CsH2SbO4 (P21), -2.25% biaxial (001) strain at constant perpendicular cell length by DFT-PBE => mean nearest-neighbour distance 1.511 Å, shortest Sb–neighbor distance in the first coordination shell 1.880 Å, maximum first-shell bond length around antimony 1.940 Å
Ba3TaHf2O9 (P4/mmm), same cell size and shape as Ba3TaTi2O9 by DFT-PBE => mean nearest-neighbour distance 2.199 Å, Hf-site bond length averaged over the 6 nearest neighbours 2.045 Å
thallium thiogallate, two-dimensional (2D) nanosheet by DFT-PBEsol => mean nearest-neighbour distance 2.469 Å, thickness excluding van der Waals radii 4.982 Å, lattice parameter a 3.740 Å, S-site bond length averaged over the 3 nearest neighbours 2.469 Å
ordered Cd0.5Zn0.5S0.5Se0.5 (P3m1), same cell size and shape as HgZnSSe by DFT-PBEsol => mean nearest-neighbour distance 2.450 Å, Cd-site bond length averaged over the 4 nearest neighbours 2.561 Å
ordered SnZr0.5Ti0.5O3 (Amm2), +1.5% biaxial (001) strain at constant perpendicular cell length by DFT (r2SCAN) => mean nearest-neighbour distance 1.972 Å, shortest Sn–neighbor distance in the first coordination shell 2.153 Å, maximum first-shell bond length around tin 2.593 Å
Cd5Se2Te3 (I-4m2), +3.6% shear strain between [110] and [001] by DFT-PBEsol => mean nearest-neighbour distance 2.712 Å, shortest Te–neighbor distance in the first coordination shell 2.783 Å, maximum first-shell bond length around tellurium 2.801 Å
AuAg3 (Cmmm), applied [010]–[100] shear of +3.6% by DFT (LDA) => mean nearest-neighbour distance 2.805 Å, shortest Au–neighbor distance in the first coordination shell 2.805 Å, maximum first-shell bond length around gold 2.877 Å
Sc3Y2N5 (C2/m), same cell size and shape as Sc3In2N5 by DFT-PBEsol => mean nearest-neighbour distance 2.227 Å, Y-site bond length averaged over the 6 nearest neighbours 2.321 Å
Li6CdIn5 (P3m1), -2.4% biaxial (0001) strain at constant perpendicular cell length by DFT-PBEsol => mean nearest-neighbour distance 2.829 Å, shortest Cd–neighbor distance in the first coordination shell 2.807 Å, maximum first-shell bond length around cadmium 2.865 Å
NbTi3Si4 (Pmmm), +1.5% biaxial strain in the (001) plane, other dimensions held by DFT-PBEsol => mean nearest-neighbour distance 2.604 Å, shortest Nb–neighbor distance in the first coordination shell 2.639 Å, maximum first-shell bond length around niobium 2.899 Å
Sc2Fe17C3 (R-3m), +2.4% strain along the [0001] axis, no transverse cell relaxation by DFT-PBEsol => mean nearest-neighbour distance 2.030 Å, shortest Fe–neighbor distance in the first coordination shell 1.819 Å, maximum first-shell bond length around iron 3.001 Å
SrIrO3 (Pm-3m), same cell size and shape as SrCoO3 by DFT-PBEsol => mean nearest-neighbour distance 2.044 Å, Ir-site bond length averaged over the 6 nearest neighbours 1.887 Å
VWN2 (Imm2), +2.4% strain along the [001] axis, no transverse cell relaxation by DFT-PBE => mean nearest-neighbour distance 2.143 Å, shortest V–neighbor distance in the first coordination shell 2.149 Å, maximum first-shell bond length around vanadium 2.153 Å
ScVPSb (P63mc), applied [0001]–[11-20] shear of +1.12% by DFT-PBE => mean nearest-neighbour distance 2.513 Å, shortest V–neighbor distance in the first coordination shell 2.378 Å, maximum first-shell bond length around vanadium 2.391 Å
SnGe2S3 (P4/mmm), same cell size and shape as SnGe2Se3 by DFT (r2SCAN) => mean nearest-neighbour distance 2.678 Å, S-site bond length averaged over the 6 nearest neighbours 2.884 Å
aluminium nitride, two-dimensional (2D) nanosheet, in-plane strain: +1.6%, biaxial by DFT-PBE => mean nearest-neighbour distance 1.839 Å, thickness excluding van der Waals radii 0.000 Å, shortest Al–neighbor distance in the first coordination shell 1.839 Å, maximum first-shell bond length around aluminum 1.839 Å
CuHfTiBi3 (Pmm2), +4.5% shear strain between [001] and [100] by DFT-PBEsol => mean nearest-neighbour distance 2.869 Å, shortest Ti–neighbor distance in the first coordination shell 2.841 Å, maximum first-shell bond length around titanium 3.017 Å
rock-salt germanium carbide, +3% biaxial (001) strain at constant perpendicular cell length by DFT (r2SCAN) => mean nearest-neighbour distance 2.174 Å, shortest C–neighbor distance in the first coordination shell 2.174 Å, maximum first-shell bond length around carbon 2.239 Å
In3Ga4As7 (R3m), on the lattice of In3Ga4P7 by DFT-PBEsol => mean nearest-neighbour distance 2.407 Å, As-site bond length averaged over the 4 nearest neighbours 2.441 Å
InB5N4As2 (Cm), on the lattice of InB5N4P2 by rev-vdW-DF2 => mean nearest-neighbour distance 1.669 Å, As-site bond length averaged over the 3 nearest neighbours 2.090 Å
indium(II) selenide (I4/mcm), same cell size and shape as InTe by DFT-PBEsol => mean nearest-neighbour distance 2.861 Å, Se-site bond length averaged over the 2 nearest neighbours 2.642 Å
MnHfSi (P63/mmc), same cell size and shape as BeHfSi by DFT-PBEsol => mean nearest-neighbour distance 2.339 Å, Mn-site bond length averaged over the 3 nearest neighbours 2.127 Å
Zr5CN4 (R-3m), +1.6% biaxial (10-10) strain at constant perpendicular cell length by DFT-PBEsol => mean nearest-neighbour distance 2.291 Å, shortest C–neighbor distance in the first coordination shell 2.301 Å, maximum first-shell bond length around carbon 2.316 Å
GaAlNP (P3m1), +2.4% uniaxial strain along [11-20], other dimensions held by DFT-PBEsol => mean nearest-neighbour distance 2.039 Å, shortest Ga–neighbor distance in the first coordination shell 2.094 Å, maximum first-shell bond length around gallium 2.350 Å